Computed values

compound & space group & case & theory & remark & result \\
\hline
monoclinic HfO2 & P21/c & Si on Hf's site next to a vacancy of O, charge +1, spin 1/2, on the O site with 3 Hf at a mean 2.08 Å, about C1 symmetry, nucleus: Hf with 6 O at 2.02 to 2.24 Å, with the most spin & r2SCAN on HSE06 geometries & this charge is never the stable one & site spin magnetisation (Voronoi-cell integration) 0.318 electrons \\
diamond cubic Si & Fd-3m & Ge on Si's site next to interstitial C, charge -1, spin 1/2, about Cs symmetry, nucleus: Si with 1 C at 1.80 Å and 3 Si at 2.32 to 2.44 Å, 2.72 Å from the atom with the most spin & DD-PBE0 on HSE06 geometries & - & site spin magnetisation (Voronoi-cell integration) 0.020 electrons \\
3C-SiC & F-43m, #216 & O_C-V_Si complex, 3C polytype, charge +1, spin 3/2, about C3v symmetry, nucleus: Si with 4 C at 1.88 to 1.89 Å, 4.6 Å from the atom with the most spin, mean of 3 alike & DFT-HSE06 & a state with opposed spins is lower; not HSE06's ground state & site spin magnetisation (Voronoi-cell integration) 0.007 electrons; PAW-sphere s spin population of the atom 0.001 electrons; p contribution to the site's PAW-sphere spin magnetisation 0.003 electrons; atomic d spin population ρd (PAW sphere) 0.001 electrons \\
α-quartz SiO2 & P3221 & As on Si's site next to a vacancy of Si, charge 0, spin 1/2, about C1 symmetry, nucleus: Si with 4 O at 1.61 to 1.62 Å, 3.12 Å from the atom with the most spin & DD-PBE0 on HSE06 geometries & - & site spin magnetisation (Voronoi-cell integration) 0.000 electrons \\
β-Si3N4 & P63/m & Ti on Si's site, charge -1, spin 1/2, about Cs symmetry, nucleus: Si with 4 N at 1.67 to 1.74 Å, 2.99 Å from the atom with the most spin, mean of 2 alike & r2SCAN on HSE06 geometries & - & site spin magnetisation (Voronoi-cell integration) 0.009 electrons \\